{"formula": "rhombohedral NiBi2PbO6", "sg": "R3, #146", "xc": "PBEsol+U", "electron effective mass m* [mₑ]": 1.48}
{"formula": "orthorhombic La3NbO7", "sg": "Cmcm, #63", "case": "+2.4% uniaxial deformation along [100]", "xc": "LDA (VWN)", "remark": "doubtful", "electron effective mass m* [mₑ]": 1.56}
{"formula": "HfZr3O8", "sg": "Pmm2", "case": "+2.4% biaxial strain in the (100) plane", "xc": "DFT-PBE", "electron effective mass m* [mₑ]": 0.88}
{"formula": "tetragonal CsRbMnHgF6", "sg": "P42/mmc, #131", "xc": "PBE+U", "electron effective mass m* [mₑ]": 0.52}
{"formula": "half-Heusler TiNiSi", "xc": "DFT-r2SCAN", "electron effective mass m* [mₑ]": 0.93}
{"formula": "SnGe3Se4", "case": "2D sheet, +1.6% in-plane biaxial strain", "xc": "rSCAN", "remark": "doubtful: it relaxed to a cell whose proportions differ from the given one's by over 8%", "electron effective mass m* [mₑ]": 0.63}
{"formula": "orthorhombic Sn3GeO8", "sg": "Pmmm, #47", "case": "[001], [010] shear strain component = +0.75%", "xc": "revPBE+D3", "electron effective mass m* [mₑ]": 0.22}
{"formula": "orthorhombic silicon diselenide", "sg": "Ibam, #72", "case": "(001) biaxial strain, ε = +0.75%", "xc": "PBEsol+D3", "remark": "doubtful: it relaxed to a cell whose proportions differ from the given one's by over 8%", "electron effective mass m* [mₑ]": 0.50}
{"formula": "tetragonal In2GaAlP4", "sg": "P-4m2, #115", "xc": "GLLB-SC", "electron effective mass m* [mₑ]": 0.16}
{"formula": "monoclinic HfSSe", "sg": "C2/m, #12", "xc": "rev-vdW-DF2", "remark": "doubtful", "electron effective mass m* [mₑ]": 0.45}
{"formula": "tetragonal AlVO4 (aluminium vanadate)", "sg": "I-4m2, #119", "case": "(100) biaxial strain, ε = -0.5%", "xc": "DFT-PBEsol", "remark": "doubtful", "electron effective mass m* [mₑ]": 0.42}
{"formula": "BiAs5Se2Te7", "case": "2D sheet, at the lattice parameters of BiSb5Se2Te7", "xc": "LAK", "electron effective mass m* [mₑ]": 0.16}